Simulation summary

Formula & Functional & Electron ionization threshold energy [eV] \\
\hline
Ga$_{2}$AsP (0.7 µm, 5e15 cm⁻³ doping) & golden-rule ionisation rates on PBE orbitals with energies matched to HSE06 & 3.38 \\